Computed values

DFT (r2SCAN) gives ZnCdO2 [P4/mmm] a formation energy from the elements of -1.28 eV/atom.